{"formula": "cuprite (copper(I) oxide)", "case": "ε_[111] = +3%, uniaxial", "xc": "PBEsol", "energy difference ΔE with respect to the unstrained lattice [meV per atom]": 0.425, "stress along the uniaxial loading direction (positive for tension) [GPa]": 0.329}
{"formula": "AlInGa6Sb8", "sg": "F-43m", "case": "+3% biaxial strain in the (110) plane, other dimensions held", "xc": "PBE", "energy difference ΔE with respect to the unstrained lattice [meV per atom]": 16.76, "half-trace of the in-plane stress tensor (compression negative) [GPa]": 2.804}
{"formula": "hexagonal SrIn₂SbP", "sg": "P6₃mc, hexagonal", "case": "uniaxially strained by +1.5% along [0001], zero transverse strain", "xc": "rev-vdW-DF2", "energy difference ΔE with respect to the unstrained lattice [meV per atom]": 1.595, "stress along the uniaxial loading direction (positive for tension) [GPa]": 1.103}
{"formula": "monoclinic MoSSe", "sg": "Cm, monoclinic", "case": "biaxial ε_∥ = +0.5%, (100) plane", "xc": "SevenNet-l3i5+D3(BJ) (machine-learned potential)", "energy difference ΔE with respect to the unstrained lattice [meV per atom]": 0.650, "half-trace of the in-plane stress tensor (compression negative) [GPa]": 1.096}
{"formula": "orthorhombic MgSiN2", "sg": "Pna21", "case": "+1.2% biaxial strain in the (010) plane", "xc": "PBE+D3(BJ)", "energy difference ΔE with respect to the unstrained lattice [meV per atom]": 2.570, "half-trace of the in-plane stress tensor (compression negative) [GPa]": 3.434}
{"formula": "rhombohedral InGaAl₂O₆", "sg": "R3, rhombohedral", "case": "ε_[112̄0] = -3%, uniaxial", "xc": "SevenNet-0+D3(BJ) (machine-learned potential)", "energy difference ΔE with respect to the unstrained lattice [meV per atom]": 7.453, "stress along the uniaxial loading direction (positive for tension) [GPa]": -7.996}
{"formula": "spinel nickel germanate", "case": "+1.6% biaxial strain parallel to (001), zero out-of-plane strain", "xc": "rigid-ion Morse (force field)", "energy difference ΔE with respect to the unstrained lattice [meV per atom]": 6.417, "half-trace of the in-plane stress tensor (compression negative) [GPa]": 6.050}
{"formula": "monoclinic HfZr₄TiN₆", "sg": "Cm, monoclinic", "case": "biaxial ε_∥ = -1.2%, (100) plane", "xc": "MACE-MPA-0 (machine-learned potential)", "energy difference ΔE with respect to the unstrained lattice [meV per atom]": 4.853, "half-trace of the in-plane stress tensor (compression negative) [GPa]": -5.669}